Simulation summary

crystal  symmetry  functional  result
monoclinic Ba2Ce(CO3)3F  P21/m  r²SCAN+U  mean on site force constant (Ba) 99 N/m; mean on site force constant (Ce) 179 N/m; mean on site force constant (C) 895 N/m; mean on site force constant (O) 381 N/m; mean on site force constant (F) 58 N/m
orthorhombic Hg4SeS3  Pmn21  r²SCAN+rVV10  mean on site force constant (Hg) 67 N/m; mean on site force constant (Se) 111 N/m; mean on site force constant (S) 111 N/m
trigonal Pd25Ge9  P-3  r²SCAN  mean on site force constant (Pd) 122 N/m; mean on site force constant (Ge) 123 N/m
rhombohedral MgZnTe2  R3m  r²SCAN+rVV10  mean on site force constant (Mg) 90 N/m; mean on site force constant (Zn) 75 N/m; mean on site force constant (Te) 108 N/m
double perovskite Ba2ScTaO6  -  r²SCAN  mean on site force constant (Ba) 109 N/m; mean on site force constant (Sc) 235 N/m; mean on site force constant (Ta) 468 N/m; mean on site force constant (O) 172 N/m
tetragonal Tl2HgSnSe4  I-42m  r²SCAN+rVV10  mean on site force constant (Tl) 24 N/m; mean on site force constant (Hg) 61 N/m; mean on site force constant (Sn) 186 N/m; mean on site force constant (Se) 85 N/m
BaTe  Pm-3m  r²SCAN+rVV10  mean on site force constant (Ba) 42 N/m; mean on site force constant (Te) 51 N/m
orthorhombic MgSn2O3  Pnma  r²SCAN  mean on site force constant (Mg) 171 N/m; mean on site force constant (Sn) 179 N/m; mean on site force constant (O) 161 N/m